Calculations on CoAl2SeO8 (Cmmm) with HSE06 yield a theoretical energy gap of 1.8 eV.

With evGW@r2SCAN, we obtain for MgSbTe2Br (C2/m) (on the lattice of MgSbTe2I) a theoretical minimum direct energy gap of 2.202 eV.

With EAM (force field), we obtain for Cu2Co2Al7 (C2/m) (remark: doubtful: it relaxed to a cell whose proportions differ from the given one's by over 8%) a V/N of 15 Å³/atom.

Calculations on Fe4TiSi3 (P4/mmm) (+2% biaxial strain in the (001) plane) with sX-LDA yield a theoretical energy gap of 0.2 eV.

With PBEsol, we obtain for NbMnPd6 (P4/mmm) (at 10 GPa) a V/N of 14 Å³/atom.

With MGGAC, we obtain for Se3Te2 (Cc) (+1.2% biaxial strain in the (001) plane) an orientationally averaged effective hole mass (harmonic average) of 0.967 m₀.

Calculations on Hf4InC2Bi (P-6m2) with rMS-RPBEl yield a DOS near EF (about ±0.2 eV) of 0.292 states/eV per atom.

With BLYP, we obtain for Ir6Al5Si (Cmmm) (remark: doubtful: it includes the strain energy of another functional's geometry) a heat of formation of -0.7 eV per atom.

Calculations on NpIr2Si2 (P4/nmm) with r²SCAN (remark: not the ground state) yield a DOS near EF (about ±0.2 eV) of 0.768 states/eV per atom, a spin polarisation in the vicinity of the Fermi level of 43.77 % and a largest local spin magnetic moment μ_spin of 3.473 μ_B.

With OFR2, we obtain for Pb2CaNSb (P4/mmm) a DOS near EF (about ±0.2 eV) of 0.377 states/eV per atom.

Calculations on Ir3Pt9Al4 (Amm2) with SevenNet-l3i5 (machine-learned potential) yield a lowest Γ-point phonon frequency excluding acoustic modes (imaginary reported as negative) of 42.44 1/cm.

With r²SCAN, we obtain for Ni6Ga2Al (C2/m) a V/N of 11 Å³/atom.

With r²SCAN, we obtain for hexagonal La2O3 (P-3m1) (+1.5% shear strain between [1-100] and [0001]) a total energy per atom referenced to zero strain of 0.742 meV per atom and a shear component of the stress tensor of 0.967 GPa.

Calculations on Be4CdSe2Te3 (R3m) with HSE06 (remark: doubtful) yield a CBM effective mass of 0.23 m₀.

Calculations on HfPdAu6 (C2/m) (C2/m order with 50% unlike pairs) with MACE-MPA-0 (machine-learned potential) yield a V/N of 18 Å³/atom.

With MGGAC, we obtain for Cr3GaTiSe8 (R3m) (spins up-up-down) a largest local spin magnetic moment μ_spin of 2.971 μ_B.

Calculations on Al3GaGe4Se4 (C2/m) with rVV10 yield a B0 of 36 GPa.

Calculations on Ti6C5N (C2/m) with SevenNet-0 (machine-learned potential) yield a lowest Γ-point phonon frequency excluding acoustic modes (imaginary reported as negative) of 130.8 1/cm.

Calculations on Zn2In2As2SeS (Pm) with PBEsol yield a V/N of 25 Å³/atom.

Calculations on Mo3Sb (Pm-3n) (+1% biaxial strain in the (001) plane) with r²SCAN yield a DOS near EF (about ±0.2 eV) of 0.671 states/eV per atom, a total energy per atom referenced to zero strain of 4.386 meV per atom and a half-trace of the in-plane stress tensor (compression negative) of 4.358 GPa.

Calculations on WRu4NiAl2 (R-3m) (-2.4% biaxial strain in the (10-10) plane) with HSE06 yield a DOS near EF (about ±0.2 eV) of 0.432 states/eV per atom, a total energy per atom referenced to zero strain of 25.75 meV per atom and a half-trace of the in-plane stress tensor (compression negative) of -13.36 GPa.

Calculations on delafossite CuInO2 (R-3m) (+3% shear strain between [1-100] and [11-20]) with HISS yield a theoretical minimum direct energy gap of 3.674 eV, a total energy per atom referenced to zero strain of 2.380 meV per atom and a shear component of the stress tensor of 1.885 GPa.

Calculations on LuBiSi2O7 (C2) with PBEsol yield a strong-absorption edge at α = 10 × 10⁴ cm⁻¹ of 4.424 eV, an optical reflectance for 589 nm light of 12.23 %, a n(589 nm) of 2.076, an imaginary part of the refractive index at 589 nm of 0.000, a n(193 nm) of 2.176 and an imaginary part of the refractive index at 193 nm of 0.929.

With PBEsol+DMFT, we obtain for CoZn6Pd (P4/mmm) (at 10 GPa) a theoretical energy gap of 0.0 eV.